Simulation summary

Ta substituting for Al at the Σ5 (310)[001] symmetric tilt grain boundary in CsCl-type NiAl, 3.86 solute atoms per nm² | r²SCAN + Landauer transport (remark: this method missed its lab check on pure metals' clean boundaries; the solute changed the boundary's structure; may not be converged) | change in specific resistance relative to the clean grain boundary: 0.3 fΩ m² | Sharvin-corrected specific resistance: 0.875 fΩ m² | mean reflection coefficient for electrons: 46.7 % | Landauer conductance per unit area: 0.5338 ×10¹⁵ S/m²
gadolinium-doped Hf0.5Zr0.5O2 in the polar Pca2_1 phase, Gd on 6.25% of cation sites with compensating V_O on 1.56% of O sites, (001) film, in-plane biaxial strain +1%, a single quasi-random Hf15Zr15Gd2O63 configuration | HSE06 on r²SCAN+rVV10 geometries (remark: not checked against measurements; 4f levels left out) | theoretical electronic band gap (counting any defect levels): 4.86 eV
freestanding ZrO2 membrane with (101) faces and 12 cation layers, derived from the centrosymmetric Pbcn polymorph, bare slab, Miller indices for a 5.0 × 5.6 × 5.2 Å cell | r²SCAN+rVV10 (remark: not checked against measurements; the Pbcn crystal isn't quite a minimum; the film left that phase as it relaxed, and what it became depends on the search) | ⟨d_M–O⟩ for surface μ_3-O: 2.19 Å | average Bader charge on surface O atoms bonded to 3 cations: -1.32 e
electron-impact fragmentation of Si2HCl5 gas into the cation Si(SiCl3)Cl2⁺ and the atomic anion H⁻, parent molecule: pentachlorodisilane | PBE0-D3(BJ)//ωB97X-D3(BJ) (remark: not checked against measurements) | thermochemical threshold E_th(0 K): 10.56 eV
surface-bound NH on aluminum-terminated Al3Ta(110) | rev-vdW-DF2 | shortest N-Al distance (adsorbate N, surface Al): 1.86 Å | shortest N-Ta distance (adsorbate N, surface Ta): 2.38 Å | length of the N–H bond in the adsorbed state: 1.02 Å
diamond cubic Si, vanadium interstitial, q = +2, S = 3/2, without phonon–carrier scattering, n_def = 1×10²⁰ cm⁻³ | PBEsol (partly with r²SCAN force constants) + T-matrix and Boltzmann transport (remark: the same calculation in r2SCAN missed its lab check on dopants that give free carriers; leaves out scattering by the defect's spin or reorientation) | average rate of phonon scattering by defects at 1 THz from bond-stiffness changes alone: 0.020 ns⁻¹ | average rate of phonon scattering by defects at 1.5 THz from bond-stiffness changes alone: 0.12 ns⁻¹ | average rate of phonon scattering by defects at 2 THz from bond-stiffness changes alone: 0.49 ns⁻¹ | average rate of phonon scattering by defects at 3 THz from bond-stiffness changes alone: 12 ns⁻¹ | average rate of phonon scattering by defects at 4 THz from bond-stiffness changes alone: 74 ns⁻¹ | average rate of phonon scattering by defects at 6 THz from bond-stiffness changes alone: 120 ns⁻¹
*SiH3Cl → *SiH3 + *Cl on the Si/Ti-terminated Ti5Si3(0001) facet | optB88-vdW//rev-vdW-DF2 (remark: not checked against measurements; the program warned about an electronic state) | Δ_rE for separately adsorbed species: -1.51 eV
Os in P6_3/mmc, No. 194, free-standing (0001) nanofilm (thickness 1.51 nm), 7 ML, T = 300 K, I ∥ [1-100] | r²SCAN (remark: not checked against measurements) | ballistic-limit G/W (chemical potential shift Δμ = -0.2 eV): 25.2 G₀/nm | ballistic-limit G/W (chemical potential shift Δμ = -0.1 eV): 25.2 G₀/nm | ballistic-limit G/W (chemical potential shift Δμ = +0.1 eV): 26.7 G₀/nm | ballistic-limit G/W (chemical potential shift Δμ = +0.2 eV): 26.5 G₀/nm
substitutional P atom in the topmost atomic layer of the stepped Ru(10-15) surface | RPBE on rescaled rev-vdW-DF2 geometries (remark: the same calculation in rev-vdW-DF2 missed its lab check on pure metals) | substitution energy of P for Ru (P referenced to gas-phase PH3 minus 3/2 H2, Ru to solid Ru): -2.13 eV | energy of segregation from the corresponding site 3.9 Å deep to this site (negative if favorable): -2.80 eV
Cu2O(100) with 5.6 bridging OH per nm² (a model of copper's native oxide), HfCl4 adsorbed, 1.43 nm² cell, gas at 10 Pa | transition-state theory on HSE06-D3(BJ)//r²SCAN+rVV10 (remark: not checked against measurements) | log10 of the equilibrium fractional coverage by the intact molecule at 250 °C, ignoring reactions: 0.0
transfer of one hydrogen atom from adsorbed MoO(NH)(OH) to the Mo/N-terminated β-Mo2N(001) surface to leave adsorbed MoO2(NH) | harmonic transition-state theory on RPBE//rev-vdW-DF2 (remark: the program warned about an electronic state) | decadic logarithm of the forward rate coefficient in s⁻¹ at 200 °C: 6.1 | decadic logarithm of the forward rate coefficient in s⁻¹ at 300 °C: 7.3 | decadic logarithm of the forward rate coefficient in s⁻¹ at 400 °C: 8.2 | log10 of the site-normalized backward rate constant in s⁻¹ at unit coverages, 300 °C: 1.4
TiAl in P4/mmm, No. 123, O interstitial, lowest-energy site, O coordinated by 1 Al and 4 Ti, relative to gas-phase O2 | PBEsol on rescaled r²SCAN geometries (remark: not checked against measurements; run without spin, though r2SCAN would give the crystal moments) | dissolution energy neglecting zero-point vibrations: -3.73 eV | solution energy E_sol with r²SCAN ZPE: -3.69 eV
one additional Na atom in an H-free amorphous SiOC network with 9% C, q = +1, midgap Fermi level, mean over the most stable site in each supercell | DD-PBE0 on r²SCAN geometries (remark: not checked against measurements; the glass is a bond-switching model) | solution energy relative to a free Na atom: -2.94 eV
Σ73 (11 5 0)[001] symmetric tilt grain boundary in bcc W | r²SCAN (remark: not checked against measurements) | work of separation, W_sep: 5.06 J m⁻²
bimolecular gas-phase abstraction step H + ZnCl2 → ZnCl + HCl | CCSD(T)//ωB97X-D3(BJ) | H(products) − H(reactants) at 298 K: 8.1 kJ mol⁻¹
I atom loss from gaseous SiHFClI to form SiHFCl | B2GP-PLYP-D3(BJ)//ωB97X-D3(BJ) (remark: not checked against measurements) | bond dissociation energy at 0 K: 3.22 eV
pristine TiN(100), tricarbonyl(trimethylenemethane)ruthenium adsorbed on a full inhibitor layer of bis(dimethylamino)dimethylsilane (bound by SiMe2(NMe2)2 → SiC4H12N* + C2H6N*; 1.1 per nm²), less one molecule per cell,, simulation cell cross-section 1.78 nm² | transition-state theory on rev-vdW-DF2//r²SCAN+rVV10 (remark: not checked against measurements; its electronic state is in doubt; the adsorbed precursor has a lower state, perhaps behind a barrier; with estimated vibrations) | Arrhenius E_a for molecular desorption at 250 °C: 0.72 eV | base-10 logarithm of the rate constant for desorption of the intact molecule in s⁻¹ at 150 °C: 11.1 | base-10 logarithm of the rate constant for desorption of the intact molecule in s⁻¹ at 250 °C: 12.7
amorphous Ga-Zn oxide (Ga:Zn = 5:1), O vacancy holding two H (charge +1; as H2; the missing O was bonded to 3 Ga; nearest metals Ga at 1.7 Å, Ga at 2.6 Å, Ga at 2.8 Å, Ga at 2.9 Å and Ga at 3.4 Å) | HSE06 on r²SCAN geometries (remark: not checked against measurements; a learned potential made the glass; this form is never the stable one in HSE06) | second-moment width √M_2 of the full In, Ga and H ESR hyperfine envelope: 165.1 mT | second-moment width √M_2 of the full In, Ga and H ESR hyperfine envelope omitting the nucleus with the largest share of M_2: 3.9 mT | spin participation ratio (as a fraction of a cell of about 170 atoms): 0.017
N on O's site in amorphous InGaZnO4, at an O site originally bonded to Ga at 1.88 Å, Ga at 1.96 Å, Zn at 2.08 Å, In at 2.28 Å, Fermi level at the conduction band minimum, against ½N2 and ½O2 | r²SCAN (remark: a learned potential made the glass; not checked against measurements, and a related check on crystals missed; one site in one model) | charged-state formation energy (q = +1): 5.14 eV | charged-state formation energy (q = -1): 4.01 eV
SiC in F-43m, No. 216, lattice C atom given an initial recoil energy, 27.1 eV transferred to an atom coordinated to 4 Si, single event, 184 atoms per cell, 0 K, initial momentum along [0.75 0.4 1], 54° off the direction to a bonded atom, C lying 2.9 Å downrange at a lateral offset of 1.0 Å | r²SCAN molecular dynamics | E_pot(t = 270.61 fs) − E_pot(perfect crystal): 16.88 eV
amorphous mixed oxide of indium, gallium and zinc in the atomic proportions 2:1:2, O atom (bonded to 2 In and 1 Zn; 3.53 Å from the defect) at interstitial H (charge +1; as a hydroxyl; nearest metals In at 2.6 Å, Zn at 2.7 Å, In at 2.7 Å, In at 2.7 Å and In at 2.8 Å) | LAK on r²SCAN geometries (remark: such values missed their lab check; a learned potential made the glass) | ¹⁷O quadrupole coupling C_Q (eQV_zz/h): 4.55 MHz
Si dangling bond (three C back bonds) near the interface of SiO2 with the polar faces of 4H-SiC, 0.8 Å into the 4H-SiC from interface 1, the Si face, (0001), of 4H-SiC against SiO2, total charge +1, reaction: Si-H + H in a bond of the channel → bare Si + H2 | HISS (remark: one path at one site in one model; the H2 is bound to the site; an end point may not be fully relaxed; the same calculation in HSE06 missed its lab check) | activation energy of the forward reaction: 0.65 eV | reverse energy barrier: 0.98 eV | energy change of the reaction (products minus reactants): -0.33 eV
tungstenite (WS2) in P6_3/mmc, No. 194, Sc at the W position | HSE06 (remark: not checked against measurements) | maximum stable charge state: 0.00 e | lowest stable defect charge state: -2 e
electron-impact fragmentation of TaH2Cl3 gas into the cation TaH2Cl2⁺ and the atomic anion Cl⁻ | B2GP-PLYP-D3(BJ)//ωB97X-D3(BJ) (remark: not checked against measurements) | thermochemical threshold E_th(0 K): 8.37 eV